First-principles data

[HSE06] In2Al3P5 (Cm, No. 8), cadmium-on-aluminum substitution (Cd_Al) (site 2 of 3), 1 in every 9 substituted (remark: doubtful: it includes the strain energy of another functional's geometry): substitution energy = 2.4 eV
[LDA] digallium tetrabromide (GaBr2), (001) film, ca. 10 Å thick, outermost bromine exchanged for iodine: calculated band gap = 2.4 eV
[r²SCAN] Fe2HfF8 (110) (I-42m, No. 121), 7.0 Å thick layer: net magnetic moment = 0.7 μB per atom
[PET-OMat-S (machine-learned potential)] Ti2PtCu (P4/mmm, No. 123), neutral carbon in an interstitial position (C_i), 32-site supercell, all Δμ = 0 relative to the elemental phases: formation energy = -0.4 eV
[HSE06] FePt2 (I41/amd), (001) surface, 23.0 Å film (remark: doubtful: it includes the strain energy of another functional's geometry): surface energy = 2.1 J/m²
[PBEsol] TaAsO5, (100) film, film thickness ~10 Å, plane indexed on the ordered lattice, S replacing the outermost O atoms: ionization potential = 6.2 eV
[PBEsol] 2H-gallium monophosphide, titanium-on-gallium substitution (Ti_Ga), 1 in every 18 substituted: substitution energy = 0.6 eV
[PBEsol] Sc2Ir6B (Fm-3m, No. 225): density of states within about 0.4 eV of the Fermi level = 0.492 states/eV per atom, shear modulus (Hill average) = 146.5 GPa, Young's modulus (Hill average) = 373.0 GPa, elastic constant C11 = 454.3 GPa, elastic constant C12 = 183.5 GPa, elastic constant C44 = 154.4 GPa
[r2SCAN+D4] In3GaSe4 (P-6m2), P substituting for Se (site 1 of 4), 1 in 24: calculated widest gap near the Fermi level = 0.592 eV, calculated gap between filled and empty levels = 0.000 eV
[MACE-MPA-0 (machine-learned potential)] CdCo2F6 (10-10) (P-31m, No. 162), 4.5 Å thick layer: surface energy = 0.7 J/m²
[HISS] LaPdIn4 (110) (Cmcm, No. 63), 13.2 Å thick layer: density of states within about 0.2 eV of the Fermi level = 0.340 states/eV per atom
[HSE06] FeCo4Pt (10-10) (P6/mmm, No. 191), 10.4 Å thick layer (remark: doubtful: it includes the strain energy of another functional's geometry): surface energy = 1.8 J/m²
[PBEsol] Sr2CaBN3 (P4/mmm), (110) surface, 5.2 Å film: surface energy = 0.5 J/m²
[r²SCAN] Hf2In5, (100) film, with a thickness of about 10 Å: calculated band gap = 0.0 eV
[r²SCAN] YAgS2, (001) film, slab thickness of about 12 Å, surface indexed in the ordered cell: calculated band gap = 2.2 eV
[HSE06] CaMg5Ag2 (010) (Immm, No. 71), 8.7 Å thick layer: calculated band gap = 0.0 eV